Calculated properties

Hg3PbSe4 (P-43m); LDA (remark: doubtful: the gap is so narrow that the bands may be inverted); average electron effective mass: 0.21 m0
InGaB₂As₄ (Amm2, No. 38); r2SCAN (remark: doubtful: the gap is so narrow that the bands may be inverted); average electron effective mass: 0.23 m0
In₇P₂As₅ (R3m, No. 160); r2SCAN (remark: doubtful: the gap is so narrow that the bands may be inverted); average electron effective mass: 0.02 m0
Rb4Na2PAs (P-6m2); r2SCAN; average electron effective mass: 0.15 m0
MgZn₄Se₃Te₂ (R3m, No. 160); r²SCAN+rVV10; average electron effective mass: 0.14 m0
CsIBr₆ (R-3m, No. 166); LDA (VWN) (remark: doubtful); average electron effective mass: 0.43 m0
Zn₂GeSiP₄ (I-4, No. 82); r²SCAN+D3(BJ)-ATM; average electron effective mass: 0.51 m0
Ba₂MgO₂Cl₂ (C2/m, No. 12); r2SCAN; average electron effective mass: 0.40 m0